Si, tungsten at a substitutional site (WSi), total magnetization (μB): 2 for q = 0, 1 for q = -1 / DD-r²SCAN + one-dimensional multiphonon theory with HSE06 coupling (remark: such values missed their lab check badly, and real capture can be far faster) / direct multiphonon capture cross-section at 300 K (electron capture at charge 0) 3.6e-15 cm²
beta-Si3N4 (P63/m), Sb on N's site, on the N site with 3 Si neighbours at a mean 1.74 Å, net spin 1 μB at charge +1 and 0 μB at charge 0 / r²SCAN + one-dimensional multiphonon theory with HSE06 coupling (remark: it has rearranged away from the named sites; one charge is never the lowest (negative U); from an extrapolated curve; other routes probably dominate; such values missed their lab check badly, and real capture can be far faster) / direct multiphonon capture cross-section at 300 K (hole capture at charge 0) 4.8e-18 cm²
β-Ga2O3 (C2/m), As on O's site, on the O site with 3 Ga neighbours at a mean 1.87 Å, net spin 1 μB at charge +2 and 0 μB at charge +1, in a metastable form at charge +2 / DD-r²SCAN + one-dimensional multiphonon theory with HSE06 coupling (remark: one charge is never the lowest (negative U); the host also self-traps holes; from an extrapolated curve; the repulsion is overstated; such values missed their lab check badly, and real capture can be far faster) / direct multiphonon capture cross-section at 300 K (hole capture at charge +1) 2.2e-21 cm²
AlAs, cobalt substituting for aluminum (CoAl), total magnetization (μB): 2 for q = 0, 3 for q = -1 / HISS + one-dimensional multiphonon theory with HSE06 coupling (remark: from an extrapolated curve; near or past the s-wave limit, so it only shows fast capture; such values missed their lab check badly, and real capture can be far faster) / direct multiphonon capture cross-section at 300 K (hole capture at charge -1) 2e-13 cm²
monoclinic ZrO$_2$ (P2$_1$/c), interstitial fluorine (F$_{\mathrm{i}}$), total magnetic moment 1 μB for q = 0 and 0 μB for q = -1, metastable configuration at q = -1 / DD-r²SCAN + one-dimensional multiphonon theory with HSE06 coupling (remark: the host also self-traps holes; from an extrapolated curve; near or past the s-wave limit, so it only shows fast capture; such values missed their lab check badly, and real capture can be far faster) / direct multiphonon capture cross-section at 300 K (hole capture at charge -1) 3.4e-15 cm²
α-quartz SiO$_2$, iron substituting for silicon (FeSi), total magnetization (μB): 5 for q = -1, 4 for q = -2 / DD-r²SCAN + one-dimensional multiphonon theory with HSE06 coupling (remark: the repulsion is overstated; depends on where the coupling is taken; such values missed their lab check badly, and real capture can be far faster) / direct multiphonon capture cross-section at 300 K (electron capture at charge -1) 1.6e-21 cm²
ferroelectric orthorhombic HfO$_2$, titanium substituting for hafnium (TiHf), total magnetization (μB): 1 for q = +1, 0 for q = 0 / HISS + one-dimensional multiphonon theory with HSE06 coupling (remark: the same atoms are lower as another defect; near or past the s-wave limit, so it only shows fast capture; such values missed their lab check badly, and real capture can be far faster) / direct multiphonon capture cross-section at 300 K (hole capture at charge 0) 1.7e-14 cm²
4H-SiC, fluorine substituting for carbon (FC), C site with quasi-cubic stacking, spin magnetic moments of 1 μB in the 0 charge state and 0 μB in the -1 charge state, with the -1 state in a metastable atomic configuration / DD-r²SCAN + one-dimensional multiphonon theory with HSE06 coupling (remark: such values missed their lab check badly, and real capture can be far faster) / direct multiphonon capture cross-section at 300 K (electron capture at charge 0) 1e-14 cm²
GaN, gallium-site vacancy neighboring scandium substituting for gallium (VGa–ScGa), total magnetization (μB): 2 for q = -1, 1 for q = -2 / DD-r²SCAN + one-dimensional multiphonon theory with HSE06 coupling (remark: from an extrapolated curve; other routes probably dominate; such values missed their lab check badly, and real capture can be far faster) / direct multiphonon capture cross-section at 300 K (hole capture at charge -2) 2.3e-21 cm²
monoclinic ZnGaInO$_4$ (P2/m), interstitial hydrogen neighboring a gallium-site vacancy (H$_{\mathrm{i}}$–V$_{\mathrm{Ga}}$), ordered cation arrangement, net magnetization 1 μB (q = -1), 0 μB (q = -2) / HISS + one-dimensional multiphonon theory with HSE06 coupling (remark: one charge is never the lowest (negative U); depends on where the coupling is taken; such values missed their lab check badly, and real capture can be far faster) / direct multiphonon capture cross-section at 300 K (electron capture at charge -1) 1.6e-20 cm²
HfZrO4 (Pc), Pt on Hf's site, net spin 1 μB at charge -5 and 0 μB at charge -6 / HISS + one-dimensional multiphonon theory with HSE06 coupling (remark: it has rearranged away from the named sites; one charge is never the lowest (negative U); an unsure charge correction; the repulsion is overstated; such values missed their lab check badly, and real capture can be far faster) / direct multiphonon capture cross-section at 300 K (electron capture at charge -5) 5e-23 cm²
corundum (Al$_2$O$_3$), osmium substituting for aluminum (OsAl), total magnetization (μB): 2 for q = +3, 3 for q = +2 / DD-r²SCAN + one-dimensional multiphonon theory with HSE06 coupling (remark: the repulsion is overstated; such values missed their lab check badly, and real capture can be far faster) / direct multiphonon capture cross-section at 300 K (hole capture at charge +2) 5.7e-21 cm²